DFT results

[r2SCAN-D4//ωB97X-D3(BJ)] gaseous Me2SO2, name: dimethyl sulfone (remark: not checked against measurements; the ion is at best metastable; a dipole-bound anion wouldn't show in this basis): EA (adiabatic, anion made up of loosely associated fragments) = -0.35 eV
[PBE0-D3(BJ)//ωB97X-D3(BJ)] gaseous RhCp(thf), name: (cyclopentadienyl)(tetrahydrofuran)rhodium (remark: not checked against measurements; a ground state's spin is unsure): EA (adiabatic, anion made up of loosely associated fragments) = 0.16 eV, anion vertical detachment energy (anion consists of loosely bound fragments) = 0.88 eV
[ωB97M-V//ωB97X-D3(BJ)] gaseous WOF3(OMe2), name: (dimethyl ether)trifluorooxotungsten (remark: not checked against measurements; a ground state's spin is unsure): EA (adiabatic, anion made up of loosely associated fragments) = 1.43 eV
[ωB97M-V//ωB97X-D3(BJ)] gaseous Si(NMe2), name: (dimethylamido)silicon (remark: not checked against measurements; a ground state's spin is unsure): adiabatic electron affinity (AEA) = 0.05 eV, vertical photodetachment energy of the anion = 0.24 eV
[B2GP-PLYP-D3(BJ)//ωB97X-D3(BJ)] gaseous SiF4(thf), name: tetrafluoro(tetrahydrofuran)silicon (remark: not checked against measurements; the ion is at best metastable; a dipole-bound anion wouldn't show in this basis): EA (adiabatic, anion made up of loosely associated fragments) = -0.33 eV
[r2SCAN-D4//ωB97X-D3(BJ)] gaseous Ni(CO)3(CNMe), name: tricarbonyl(methyl isocyanide)nickel (remark: not checked against measurements; the double hybrid and the other functionals disagree; the ion is at best metastable; a dipole-bound anion wouldn't show in this basis): adiabatic electron affinity (AEA) = 0.33 eV
[ωB97M-V//ωB97X-D3(BJ)] gaseous TiCl(NEt2), name: chloro(diethylamido)titanium (remark: not checked against measurements): adiabatic EA with rearrangement of the anion = 0.67 eV
[B2GP-PLYP-D3(BJ)//ωB97X-D3(BJ)] gaseous Hf(NMe2)2(NEtMe), name: bis(dimethylamido)(ethylmethylamido)hafnium (remark: not checked against measurements; more diffuse functions might bind the anion more): adiabatic electron affinity (AEA) = 0.20 eV, vertical photodetachment energy of the anion = 0.27 eV
[ωB97M-V//ωB97X-D3(BJ)] gaseous (CH3)2CCHO (remark: not checked against measurements): adiabatic electron affinity (AEA) = 1.36 eV
[PBE0-D3(BJ)//ωB97X-D3(BJ)] gaseous CH2CHO, name: vinoxy radical (remark: this method's mean absolute error is over its lab check's limit): adiabatic electron affinity (AEA) = 1.71 eV
[ωB97M-V//ωB97X-D3(BJ)] gaseous SnF3(SMe2), name: (dimethyl sulfide)trifluorotin (remark: not checked against measurements): EA (adiabatic, anion made up of loosely associated fragments) = 3.73 eV
[PBE0-D3(BJ)//ωB97X-D3(BJ)] gaseous HCOCl, name: formyl chloride (remark: not checked against measurements): EA (adiabatic, anion made up of loosely associated fragments) = 0.60 eV, anion vertical detachment energy (anion consists of loosely bound fragments) = 3.25 eV
[ωB97M-V//ωB97X-D3(BJ)] gaseous MoO(NEt2), name: (diethylamido)oxomolybdenum (remark: not checked against measurements): adiabatic electron affinity (AEA) = 0.85 eV
[PBE0-D3(BJ)//ωB97X-D3(BJ)] gaseous SbFCl, name: chlorofluoroantimony (remark: not checked against measurements; a ground state's spin is unsure): adiabatic electron affinity (AEA) = 1.57 eV, vertical photodetachment energy of the anion = 1.70 eV
[ωB97M-V//ωB97X-D3(BJ)] gaseous Si(CF3)Cl3, name: trichloro(trifluoromethyl)silane: adiabatic electron affinity (AEA) = 0.85 eV
[B2GP-PLYP-D3(BJ)//ωB97X-D3(BJ)] gaseous Si(NH2)(OMe), name: amido(methoxo)silicon (remark: not checked against measurements; more diffuse functions might bind the anion more; the ion is at best metastable): adiabatic electron affinity (AEA) = -0.56 eV, vertical photodetachment energy of the anion = 0.23 eV
[ωB97M-V//ωB97X-D3(BJ)] gaseous SnHEt3, name: triethylhydridotin (remark: not checked against measurements; the ion is at best metastable): adiabatic electron affinity (AEA) = -0.69 eV, vertical photodetachment energy of the anion = 0.74 eV
[PBE0-D3(BJ)//ωB97X-D3(BJ)] gaseous Ni(CO)3(NH3), name: amminetricarbonylnickel (remark: not checked against measurements): EA (adiabatic, anion made up of loosely associated fragments) = 0.82 eV, anion vertical detachment energy (anion consists of loosely bound fragments) = 1.48 eV
[ωB97M-V//ωB97X-D3(BJ)] gaseous BH(NEt2), name: (diethylamido)hydridoboron (remark: not checked against measurements; the ion is at best metastable): adiabatic electron affinity (AEA) = -0.01 eV, vertical photodetachment energy of the anion = 0.25 eV
[B2GP-PLYP-D3(BJ)//ωB97X-D3(BJ)] gaseous SiMe2F, name: fluorodimethylsilicon: adiabatic electron affinity (AEA) = 1.05 eV
[B2GP-PLYP-D3(BJ)//ωB97X-D3(BJ)] gaseous HfI, name: hafnium monoiodide (remark: not checked against measurements; spin-contaminated): adiabatic electron affinity (AEA) = 0.82 eV
[CCSD(T)//ωB97X-D3(BJ)] gaseous CoCp, name: (cyclopentadienyl)cobalt (remark: not checked against measurements; a structure keeps a stray imaginary mode): adiabatic electron affinity (AEA) = 0.79 eV, vertical photodetachment energy of the anion = 0.92 eV
[ωB97M-V//ωB97X-D3(BJ)] gaseous SnCl(C2H4), name: chloro(ethylene)tin (remark: not checked against measurements): adiabatic electron affinity (AEA) = 1.67 eV
[PBE0-D3(BJ)//ωB97X-D3(BJ)] gaseous SnH3(tBu), name: (tert-butyl)trihydridotin (remark: not checked against measurements; the ion is at best metastable): adiabatic electron affinity (AEA) = -0.33 eV, vertical photodetachment energy of the anion = 0.91 eV